Simulation summary

AsO8VY2 (I-4m2), evaluated at temperature T = 600 K; r²SCAN; lattice thermal conductivity: 4.8 W/(m K); isotopically pure lattice thermal conductivity: 4.8 W/(m K); lattice thermal conductivity in 100 nm grains: 3.9 W/(m K); lattice thermal diffusivity: 1.7 mm²/s; isochoric heat capacity: 2.84 MJ/(m³ K); heat capacity weighted anharmonic linewidth percent of frequency: 3.5
InS3Si (C2/m), evaluated at temperature T = 600 K; r2SCAN+rVV10; lattice thermal conductivity: 1.4 W/(m K); isotopically pure lattice thermal conductivity: 1.4 W/(m K); lattice thermal conductivity in 100 nm grains: 1.2 W/(m K); lattice thermal diffusivity: 0.76 mm²/s; isochoric heat capacity: 1.82 MJ/(m³ K); heat capacity weighted anharmonic linewidth percent of frequency: 5.8
Ag2CdGeSeTe3 (Cm), evaluated at temperature T = 300 K; r2SCAN+rVV10; lattice thermal conductivity: 0.57 W/(m K); isotopically pure lattice thermal conductivity: 0.57 W/(m K); lattice thermal conductivity in 100 nm grains: 0.47 W/(m K); lattice thermal diffusivity: 0.43 mm²/s; isochoric heat capacity: 1.33 MJ/(m³ K); heat capacity weighted anharmonic linewidth percent of frequency: 7.0
Sr3AlHO4 (I4/mcm), at 300 K; r²SCAN; lattice thermal conductivity: 2.1 W/(m K); isotopically pure lattice thermal conductivity: 2.1 W/(m K); lattice thermal conductivity in 100 nm grains: 1.8 W/(m K); lattice thermal diffusivity: 0.93 mm²/s; isochoric heat capacity: 2.22 MJ/(m³ K); heat capacity weighted anharmonic linewidth percent of frequency: 4.0
KTb2CuS4 (potassium terbium copper sulfide) (Cmcm), evaluated at temperature T = 600 K; r²SCAN; lattice thermal conductivity: 1.5 W/(m K); isotopically pure lattice thermal conductivity: 1.5 W/(m K); lattice thermal conductivity in 100 nm grains: 1.2 W/(m K); lattice thermal diffusivity: 0.82 mm²/s; isochoric heat capacity: 1.78 MJ/(m³ K); heat capacity weighted anharmonic linewidth percent of frequency: 5.0
CeMnAsO (P4/nmm), at 300 K; r²SCAN; lattice thermal conductivity (a): 10 W/(m K); lattice thermal conductivity (b): 10 W/(m K); lattice thermal conductivity (c): 3.8 W/(m K)
Ba3MnSn2O9 (barium manganese tin oxide) (P-3m1), evaluated at temperature T = 600 K; r2SCAN+U; lattice thermal conductivity (a): 3.5 W/(m K); lattice thermal conductivity (b): 3.5 W/(m K); lattice thermal conductivity (c): 3.5 W/(m K)
BaMnPtO6 (barium manganese platinum oxide) (P312), evaluated at temperature T = 300 K; r²SCAN; lattice thermal conductivity (a): 7.5 W/(m K); lattice thermal conductivity (b): 7.5 W/(m K); lattice thermal conductivity (c): 3.2 W/(m K)